Computed values

At the HISS level, monoclinic CaZr5N6(010) surface in C2/m (9.7 Å film) (remark: doubtful: it includes the strain energy of another functional's geometry) shows a surface energy σ of 3.43 J m-2.
According to SOGGA, orthorhombic CeCoSi2 in Cmcm (remark: doubtful: the result may have an error that comes from the set-up or the analysis) has an electronic density of states near the Fermi level (within about 0.4 eV) of 1.119 states/eV per atom.
At the LDA level, tetragonal iridium oxide in P4_2/mnm shows an electronic density of states near the Fermi level (within about 0.4 eV) of 0.466 states/eV per atom.
According to LDA, Mn substituting for Hg in HgTe in F-43m (1 in 16) has a total spin magnetic moment of the cell of 4.926 μB and a largest atomic spin magnetic moment of 4.608 μB.
At the HSE06 level, F at the O position (F_O) (next to 4 Eu) in cubic europium hafnate in Fd-3m (1 in 28) shows a total spin magnetic moment of the cell of 49 μB and a largest atomic spin magnetic moment of 6.138 μB.
According to PBEsol, monoclinic CdHgZn6Se8 in Cm has an average electron effective mass of 0.06 m0.
At the HSE06 level, monoclinic Fr2Zn2Te3(010) surface in C2/m (11.2 Å film) (remark: doubtful: the cell's symmetry or starting geometry may have kept it from a lower structure) shows a calculated Eg^dir of 2.166 eV.
According to HSE06, Ru substituting for Al (next to 6 Al and 6 Co) in Co2Al5 in P63/mmc (1 in 20) has an electronic density of states near the Fermi level (within about 0.4 eV) of 0.303 states/eV per atom.
According to r2SCAN+rVV10+SOC, Cd at the Pd position (Cd_Pd) in rhombohedral Pd3AuSn2Sb6 in R-3 (1 in 6) (remark: doubtful: it includes the strain energy of another functional's geometry) has a substitution energy of 1.59 eV.
According to r2SCAN+rVV10, the (001) surface of LuScO3 in Pnma (10.6 Å film) has a surface energy σ of 1.85 J m-2.
At the LDA level, orthorhombic Ga2NP(110) surface in Pmc2_1 (6.1 Å film) shows an electron affinity of 4.02 eV.
According to HSE06, tetragonal ZrNi4P2(001) surface in P4_2/mnm (8.9 Å film) (remark: doubtful: it includes the strain energy of another functional's geometry) has a surface energy σ of 2.09 J m-2.
At the PBEsol level, monoclinic Fr5RbH2Cl4 in Cm (middle pair) (remark: doubtful: the reference from which the result counts may be unsound) shows a defect pairing energy (negative when pairing is favourable) of -0.068 eV.
Experimentally, bulk WMoC2 (hexagonal, P-6m2) has a band gap of 0 eV (a metal, no gap). At the HSE06 level, orthorhombic WMoC2(100) surface in Imm2 (4.3 Å film) shows a calculated VBM–CBM gap of 0.00 eV.
According to HSE06, a (111)-oriented film of YbPb3 (about 8 Å thick, with Pd for the outermost Pb) has a calculated VBM–CBM gap of 0.00 eV.
According to BEEF-vdW, N substituting for B in α-MoB2 in P6/mmm (1 in 16) has a substitution energy of 2.50 eV.
According to r2SCAN, S at the P position (S_P) in cubic RbK2P in Fm-3m (1 in 8) (remark: doubtful: the moment doesn't fit the electron count, so bands are partly filled on this k-mesh) has a total spin magnetic moment of the cell of 0.750 μB and a largest atomic spin magnetic moment of 0.021 μB.
At the PBEsol level, the (001) surface of K2MgH4 in I4/mmm (20.1 Å film) (remark: doubtful: the cell may not be fully relaxed) shows a valence band maximum below the vacuum level of 3.66 eV.
At the r2SCAN+SOC level, orthorhombic NbAu2(001) surface in Cmcm (7.2 Å film) shows an electronic density of states near the Fermi level (within about 0.2 eV) of 0.657 states/eV per atom.
When CdSnAs2 (I-42d) is measured, the band gap is 0.26 eV (chalcopyrite). At the HISS+SOC level, chalcopyrite cadmium tin arsenide in I-42d (remark: doubtful) shows a calculated widest band gap in the vicinity of the Fermi level of 0.523 eV and a calculated occupied-unoccupied gap of 0.523 eV.
According to r2SCAN, tetragonal YRh2B2C in I4/mmm has an electronic density of states near the Fermi level (within about 0.2 eV) of 0.321 states/eV per atom.
At the r2SCAN level, rhombohedral Zr3Ti3Ir2 in R32 shows a V/N of 17.8 Å^3/atom.
According to HISS, a (010)-oriented film of diniobium carbide (about 8 Å thick, with Ti for the outermost Nb) has a calculated VBM–CBM gap of 0.00 eV.
At the r2SCAN level, neutral antisite In on the Ga sublattice (In_Ga) (site 1 of 4) in trigonal InGa4Al3N8 in P3m1 (48-atom cell) shows an average outward movement of the atoms coordinating the defect site of 0.159 Å and a max. displacement of host atoms of 0.161 Å.